{"compound": "Ga3AlAs2Bi2", "space_group": "Cm", "system": "on the lattice of Ga3AlAs2Sb2", "method": "r2SCAN", "lowest optical phonon at the zone centre (negative if imaginary) [cm⁻¹]": 33.26}
{"compound": "NbWS4", "system": "freestanding sheet, +0.8% biaxial strain in its plane", "method": "MACE-MPA-0 (machine-learned potential)", "lowest optical phonon at the zone centre (negative if imaginary) [cm⁻¹]": 100.0}